| compound | symmetry | case | method | remark | result |
|---|---|---|---|---|---|
| FeAs3 | Im-3 | - | r2SCAN | - | G-modulus 78 GPa; E-modulus 188 GPa |
| Ir2Re | I4_1/amd | - | r2SCAN | - | magnetic moment 0.00 Bohr magnetons per atom |
| O6TiZr2 | Fddd | - | HSE06 | - | theoretical bandgap energy 4.49 eV |
| Cu3P2Ti | P2_1/c | - | r²SCAN+rVV10 | - | crystal density 6.37 g/cm^3; signed distance to the hull of all other phases (positive above) 109 meV atom⁻¹; cohesive energy (E_coh) 4.47 eV per atom; N(E_F) 0.35 per eV per atom |
| Ga2GeMnRu2 (1 1 0) | P4mm | - | r2SCAN | - | E_surf 1.18 J/m² |
| 1T-S2Zr | P-3m1 | - | r²SCAN+rVV10 | - | magnetic moment 0.00 Bohr magnetons per atom |
| CoMgTe3 | P2_1 | - | r²SCAN+rVV10 | the magnetic order is undecided | max. atomic moment 1.44 μ_B; saturation magnetisation μ_0M_s 0.09 T; absolute spin polarisation at the Fermi level 100 %; energy change from FM to the most stable non-FM ordering 0.0 meV per magnetic atom |
| AlCdSbTe | R3m | - | r²SCAN+rVV10 | - | magnetic moment 0.00 Bohr magnetons per atom |
| Ga2O6TiZn | Cm | no spin | r2SCAN | - | crystal density 5.58 g/cm^3; cohesive energy (E_coh) 5.26 eV per atom |
| Fe2IrMnO6 | I2_12_12_1 | - | r²SCAN+U | - | formation energy per atom -1.53 eV per atom |
| GeNi2V | P6_3/mmc | - | r2SCAN | - | crystal density 8.00 g/cm^3; signed distance to the hull of all other phases (positive above) 81 meV atom⁻¹; cohesive energy (E_coh) 4.72 eV per atom; N(E_F) 0.49 per eV per atom |
| IrO5V2 | Pmn2_1 | - | r²SCAN+U | - | V/N 10.4 A^3/atom |
| copper metaborate B2CuO4 | - | - | r²SCAN+U+rVV10 | the magnetic order is undecided | max. atomic moment 0.73 μ_B; saturation magnetisation μ_0M_s 0.13 T; energy change from FM to the most stable non-FM ordering -3 meV per magnetic atom |
| CoHfO6Sn | P2_12_12_1 | - | r²SCAN+U+rVV10 | - | V/N 10.9 A^3/atom |
| F20In3NO2RbSc3 | Pm | start: r²SCAN | G0W0 from r²SCAN | - | lowest direct r2SCAN+G0W0 bandgap 7.97 eV; ΔE_g (direct minus fundamental, G0W0 from r²SCAN) 0.00 eV |
| HgNi3O8Sb | R-3m | - | r²SCAN+U | - | formation energy per atom -1.02 eV per atom |